Compound  Symmetry  Case  Theory  Result
Hf2TaC2N  P3m1  (11-20) surface, 4.8 Å film  HSE12s  electronic DOS in a window of about ±0.2 eV centered on the Fermi energy 0.315 states/eV per atom
SrAg6In4  P3  Tl substituting for In (11-fold site), 1 in 12  r²SCAN  cell length a 7.799 Å; unit-cell parameter c 4.666 Å; average of the 11 shortest interatomic distances from the doping site 3.153 Å; relative change in volume per atom 0.451 %
Mg2YPd  No. 63  Cu_{Pd}, 1 out of 6  r²SCAN  electronic DOS in a window of about ±0.4 eV centered on the Fermi energy 0.531 states/eV per atom
Hf3PtS4Te4  No. 10  neutral v_{Te} (site 2 of 2), simulation box of 24 atoms  OFR2  electronic DOS in a window of about ±0.4 eV centered on the Fermi energy 0.373 states/eV per atom
(110) Mg2NF surface  No. 141  7.4 Å thick film  PBEsol  ionization energy 4.20 eV
ZnHg3Ge2Te8  No. 5  -  PET-OMAD-S (machine-learned potential)  Hill shear modulus 16.10 GPa; Young's modulus (Voigt–Reuss–Hill average) 41.27 GPa; Γ-point frequency of the computational cell's topmost phonon branch 224.9 cm^-1; mixing energy relative to Hg2GeTe4 and Zn2GeTe4 in the I-4 structure 7.642 meV per atom; Poisson's ratio (Voigt–Reuss–Hill average) 0.282; longitudinal wave velocity of the polycrystalline aggregate 2.749 km/s
(11-20) Ti2Cr2C3N surface  No. 166  7.3 Å thick film  PBEsol  electronic DOS in a window of about ±0.2 eV centered on the Fermi energy 0.556 states/eV per atom
(110) ZrAu surface  No. 123  10.7 Å thick film  LDA  electronic DOS in a window of about ±0.2 eV centered on the Fermi energy 1.253 states/eV per atom